Computed values

- ZrTiPt$_2$Se$_6$Te$_2$ in No. 8: BEEF-vdW (remark: doubtful: it includes the strain energy of another functional's geometry) alloy formation enthalpy from the P3m1 parent compounds ZrPtSe$_3$Te and TiPtSe$_3$Te 2.435 meV/atom
- Pd$_{12}$CuSb$_3$ in No. 123: r2SCAN+SOC average DOS within approximately ±0.4 eV of the Fermi level 0.497 states/eV per atom
- PdPtSi4 in Fdd2: HSE06 cell volume per atom 15.7 Å3/atom
- Cd$_4$Zn$_2$S$_3$Se$_3$ in No. 8: HSE06 computed largest energy gap near the Fermi level 1.964 eV, computed energy gap between occupied and unoccupied states 1.964 eV
- Cu$_2$HgSnS$_2$Se$_2$ in No. 5: HSE06 computed largest energy gap near the Fermi level 0.633 eV, computed energy gap between occupied and unoccupied states 0.633 eV
- Ti3Nb2Ru5 in P4/mmm, (101) surface, 6.0 Å film: HSE06 computed VBM–CBM gap 0.00 eV
- TaRu$_3$B in No. 221: r2SCAN+rVV10 average DOS within approximately ±0.4 eV of the Fermi level 0.280 states/eV per atom
- V5Ru6Si in Cmmm, (010) surface, 19.0 Å film: N12 average DOS within approximately ±0.2 eV of the Fermi level 1.113 states/eV per atom
- cadmium oxide(1 1 0) slab in No. 223, 8.8 Å thick film: PBEsol electron affinity (EA) 4.91 eV
- Ca$_2$FeO$_3$Br in No. 129: r2SCAN+D3(BJ) (remark: not the ground state) lattice constant a 3.825 Å, unit cell dimension c 14.68 Å, density 4.080 g/cm³, mean nearest-neighbour (NN) spacing 2.187 Å, mean interlayer distance 14.68 Å [expt.: a = 3.844, c = 14.178 Å]
- Cu8In in I4/mmm, (100) surface, 15.5 Å film: BEEF-vdW E$_{vac}$ − E$_F$ 4.49 eV
- Zr$_3$TaSe$_7$Te in No. 8, two-dimensional crystal, 2-layer stack: r2SCAN+rVV10 average DOS within approximately ±0.2 eV of the Fermi level 0.323 states/eV per atom